Computed values

| Crystal | Space group | Functional | Result |
|---|---|---|---|
| orthorhombic In$_4$Ni$_2$CaSr | Amm2 | r2SCAN | interband imaginary permittivity ε″ at 3 eV 14; interband imaginary permittivity ε″ at 5 eV 5.6 |
| tetragonal Ga$_2$In$_2$Au | P4/mbm | r2SCAN | interband imaginary permittivity ε″ at 3 eV 8.9; interband imaginary permittivity ε″ at 5 eV 2.9 |
| orthorhombic RuMgGe$_2$ | Cmcm | r2SCAN | interband imaginary permittivity ε″ at 3 eV 20; interband imaginary permittivity ε″ at 5 eV 14 |
| hexagonal InSc$_3$ | - | r2SCAN | interband imaginary permittivity ε″ at 0.5 eV 31; interband imaginary permittivity ε″ at 0.75 eV 30; interband imaginary permittivity ε″ at 1 eV 29; interband imaginary permittivity ε″ at 1.25 eV 33; interband imaginary permittivity ε″ at 1.5 eV 24; interband imaginary permittivity ε″ at 2 eV 14 |
| Mg3Ag4In | P4/mmm | r2SCAN | interband imaginary permittivity ε″ at 0.5 eV 41; interband imaginary permittivity ε″ at 0.75 eV 25; interband imaginary permittivity ε″ at 1 eV 9.1; interband imaginary permittivity ε″ at 1.25 eV 6.1; interband imaginary permittivity ε″ at 1.5 eV 7.8; interband imaginary permittivity ε″ at 2 eV 27 |
| cubic Ga$_2$Rh$_6$B | Fm$\bar{3}$m | r2SCAN | interband imaginary permittivity ε″ at 0.5 eV 68; interband imaginary permittivity ε″ at 0.75 eV 51; interband imaginary permittivity ε″ at 1 eV 41; interband imaginary permittivity ε″ at 1.25 eV 27; interband imaginary permittivity ε″ at 1.5 eV 27; interband imaginary permittivity ε″ at 2 eV 36 |
| tetragonal Cu$_5$Pd$_4$Rh | P4/mmm | r2SCAN | interband imaginary permittivity ε″ at 0.5 eV 58; interband imaginary permittivity ε″ at 0.75 eV 37; interband imaginary permittivity ε″ at 1 eV 28; interband imaginary permittivity ε″ at 1.25 eV 25; interband imaginary permittivity ε″ at 1.5 eV 25; interband imaginary permittivity ε″ at 2 eV 20 |
| orthorhombic SnAlSc$_4$N | Cmcm | r2SCAN | interband imaginary permittivity ε″ at 0.5 eV 16; interband imaginary permittivity ε″ at 0.75 eV 29; interband imaginary permittivity ε″ at 1 eV 26; interband imaginary permittivity ε″ at 1.25 eV 31; interband imaginary permittivity ε″ at 1.5 eV 25; interband imaginary permittivity ε″ at 2 eV 14 |
| tetragonal GaZn$_2$SrSi | I4mm | r2SCAN | interband imaginary permittivity ε″ at 0.5 eV 21; interband imaginary permittivity ε″ at 0.75 eV 16; interband imaginary permittivity ε″ at 1 eV 10; interband imaginary permittivity ε″ at 1.25 eV 12; interband imaginary permittivity ε″ at 1.5 eV 18; interband imaginary permittivity ε″ at 2 eV 19 |
| monoclinic Ir$_3$Ge$_4$ | C2/m | r2SCAN | interband imaginary permittivity ε″ at 3 eV 12; interband imaginary permittivity ε″ at 5 eV 12 |
| hexagonal PdTbSb | P6$_3$/mmc | r2SCAN | interband imaginary permittivity ε″ at 0.5 eV 3.7; interband imaginary permittivity ε″ at 0.75 eV 1.9; interband imaginary permittivity ε″ at 1 eV 16; interband imaginary permittivity ε″ at 1.25 eV 36; interband imaginary permittivity ε″ at 1.5 eV 21; interband imaginary permittivity ε″ at 2 eV 20 |
| monoclinic Ga$_4$Zn$_2$Ti$_3$ | C2/m | r2SCAN | interband imaginary permittivity ε″ at 3 eV 15; interband imaginary permittivity ε″ at 5 eV 19 |